Relaxed structures from a DFT study of the reaction C4H11O3Si* + H2O → Si(nBu)(OH)3 + OH* at a full inhibitor layer of butyltrihydroxysilane (bound by Si(nBu)(OH)3 → SiC4H11O3* + ½ H2; 5.1 per nm²) on bare Ru(0001)

They can include metastable forms and reference structures, such as a clean host or a free molecule. Learned potentials proposed many of the starting structures, and made any amorphous part.

A slab (C28H78O22Ru100Si7), relaxed in r2SCAN+rVV10 with the first 50 atoms held:
235
Lattice="13.485 0 0 -6.7425 11.6784 0 0 0 32.5" pbc="T T F"
Ru 0 1.557 6
Ru 2.697 1.557 6
Ru 5.394 1.557 6
Ru 8.091 1.557 6
Ru 10.788 1.557 6
Ru -1.349 3.893 6
Ru 1.348 3.893 6
Ru 4.045 3.893 6
Ru 6.742 3.893 6
Ru 9.439 3.893 6
Ru -2.697 6.229 6
Ru 0 6.229 6
Ru 2.697 6.229 6
Ru 5.394 6.229 6
Ru 8.091 6.229 6
Ru -4.046 8.564 6
Ru -1.349 8.564 6
Ru 1.348 8.564 6
Ru 4.045 8.564 6
Ru 6.742 8.564 6
Ru -5.394 10.9 6
Ru -2.697 10.9 6
Ru 0 10.9 6
Ru 2.697 10.9 6
Ru 5.394 10.9 6
Ru 1.348 0.779 8.126
Ru 4.045 0.779 8.126
Ru 6.742 0.779 8.126
Ru 9.439 0.779 8.126
Ru 12.136 0.779 8.126
Ru 0 3.114 8.126
Ru 2.697 3.114 8.126
Ru 5.394 3.114 8.126
Ru 8.091 3.114 8.126
Ru 10.788 3.114 8.126
Ru -1.349 5.45 8.126
Ru 1.348 5.45 8.126
Ru 4.045 5.45 8.126
Ru 6.742 5.45 8.126
Ru 9.439 5.45 8.126
Ru -2.697 7.786 8.126
Ru 0 7.786 8.126
Ru 2.697 7.786 8.126
Ru 5.394 7.786 8.126
Ru 8.091 7.786 8.126
Ru -4.046 10.121 8.126
Ru -1.349 10.121 8.126
Ru 1.348 10.121 8.126
Ru 4.045 10.121 8.126
Ru 6.742 10.121 8.126
Ru 8.086 1.555 10.24
Ru 10.793 1.56 10.247
Ru 4.038 3.882 10.243
Ru 6.75 3.895 10.23
Ru 2.685 6.228 10.249
Ru 5.394 6.237 10.229
Ru 4.045 8.577 10.249
Ru -0.002 10.901 10.244
Ru 2.703 10.897 10.25
Ru 0.01 1.556 10.277
Ru 2.693 1.558 10.271
Ru 5.388 1.553 10.254
Ru -1.341 3.89 10.27
Ru 1.353 3.873 10.277
Ru 9.444 3.896 10.261
Ru -2.7 6.218 10.265
Ru -0.006 6.219 10.271
Ru 8.091 6.237 10.259
Ru -4.049 8.565 10.264
Ru -1.344 8.567 10.266
Ru 1.345 8.56 10.256
Ru 6.751 8.577 10.261
Ru -5.389 10.907 10.283
Ru -2.694 10.9 10.26
Ru 5.396 10.903 10.261
Ru 6.69 5.422 12.244
Ru 4.058 5.45 12.231
Ru 4.08 0.792 12.279
Ru 6.711 0.794 12.26
Ru 9.427 0.784 12.271
Ru 12.146 0.779 12.265
Ru -0.003 3.098 12.337
Ru 2.772 3.108 12.343
Ru 5.43 3.097 12.259
Ru 8.071 3.09 12.284
Ru 10.78 3.098 12.301
Ru -1.374 5.444 12.311
Ru 1.365 5.428 12.297
Ru 9.392 5.46 12.322
Ru -2.694 7.774 12.276
Ru 0.021 7.765 12.311
Ru 2.713 7.786 12.279
Ru 5.39 7.772 12.262
Ru 8.068 7.8 12.314
Ru -4.016 10.114 12.307
Ru -1.327 10.15 12.318
Ru 1.345 10.125 12.267
Ru 4.04 10.144 12.312
Ru 6.733 10.151 12.321
Ru 1.368 0.778 12.352
O 6.212 4.958 14.199
O 10.663 3.065 14.427
O 3.164 3.503 14.444
O -2.631 7.722 14.409
O 2.866 7.735 14.359
O 5.309 7.676 14.396
O -1.21 10.123 14.429
O 1.325 10.206 14.398
O 4.011 10.285 14.439
O 9.343 0.805 14.45
O -0.277 3.183 14.526
O 8.129 3.151 14.482
O 1.602 5.361 14.476
O -1.522 5.506 14.457
O 7.972 7.947 14.501
O 6.504 10.07 14.538
O 1.761 0.559 14.575
H 9.136 3.124 14.594
H 4.105 3.662 14.603
H 2.37 4.633 14.574
O 8.889 5.569 14.621
H -0.431 6.694 14.642
H -2.261 6.802 14.637
O 0.196 7.474 14.585
H 4.289 7.779 14.575
H -4.552 9.117 14.649
O -3.858 9.877 14.623
H 0.338 10.215 14.64
H 5.541 10.381 14.632
H -4.565 11.339 14.615
H 10.005 1.495 14.694
H 8.666 6.545 14.701
Si 7.562 4.618 15.002
Si 2.672 10.925 15.041
H 0.514 3.236 15.114
Si -1.651 4 15.052
Si 1.697 6.902 15.058
Si 6.56 8.493 15.072
Si -2.362 9.221 15.067
H 12.594 1.372 15.451
H 2.377 2.862 15.628
Si 1.182 1.013 16.061
O -0.446 0.885 16.158
O 1.614 2.585 16.229
H 5.053 4.636 16.519
H 0.31 11.433 16.54
H 5.712 3.024 16.727
C 7.191 4.603 16.825
C -1.755 3.985 16.912
C 1.918 6.917 16.899
H -3.265 7.109 16.938
C 6.402 8.424 16.921
C -2.143 8.966 16.89
C 2.42 10.959 16.874
H -1.135 8.54 17.003
H 9.78 3.065 17.136
C 5.783 4.057 17.099
H 2.974 6.681 17.095
H 4.329 8.972 17.065
H 5.42 10.342 17.07
H 7.978 1.053 17.25
H 11.113 1.931 17.211
H -2.072 4.982 17.246
H 7.288 5.618 17.228
H 6.212 7.382 17.201
H 2.406 9.921 17.224
H -5.096 10.584 17.189
H 2.996 0.016 17.316
H -0.747 3.844 17.318
H 1.779 7.948 17.25
C 1.102 11.643 17.271
H 7.936 4.003 17.36
H 1.192 4.942 17.363
H 7.355 8.691 17.388
H -2.12 9.925 17.419
H 3.266 11.429 17.384
C -4.84 11.63 17.385
C 10.798 2.932 17.521
H -0.032 6.189 17.479
C -3.178 8.035 17.522
H -4.164 8.507 17.467
C 5.287 9.328 17.458
C 1.022 5.972 17.695
H 3.24 3.922 18.202
H 5.314 0.209 18.352
H 4.034 2.385 18.504
C 5.375 4.087 18.567
H 0.385 10.129 18.609
C 0.606 11.204 18.645
C 1.444 0.354 18.791
C 4.017 3.437 18.799
H 0.352 0.279 18.857
H 5.356 5.128 18.91
H 1.688 1.408 18.971
C 10.781 2.992 19.044
H 9.312 5.932 18.984
H -1.93 7.143 19.026
C -2.887 7.678 18.974
C 5.213 9.391 18.983
C 6.115 0.294 19.092
H 6.338 1.357 19.204
H 6.141 3.586 19.169
C 1.25 6.059 19.201
H 4.07 7.568 19.241
H 8.795 2.16 19.312
H 4.412 10.085 19.263
H 10.094 0.971 19.406
H 11.795 2.811 19.415
H 10.521 4.009 19.361
H 2.315 5.902 19.406
H 6.143 9.826 19.368
H 1.407 11.325 19.381
H 1.021 7.076 19.541
H 5.806 7.361 19.486
C 9.488 6.83 19.582
H 8.547 7.389 19.613
C 4.968 8.043 19.646
H -2.755 8.598 19.555
C 9.817 1.995 19.668
H 0.679 4.025 19.674
H -4.904 10.123 19.696
H 3.715 3.486 19.848
H -0.643 5.182 19.8
H -3.571 11.256 19.798
C -4.662 11.178 19.88
C 0.426 5.045 19.98
H -1.013 11.609 20.047
H -3.762 6.515 20.601
H 4.832 8.147 20.724
H 9.805 2.069 20.757
H 0.598 5.124 21.055
C -5.109 11.579 21.279
H -6.191 11.474 21.387
H 1.886 0.944 21.483
H -4.637 10.964 22.047
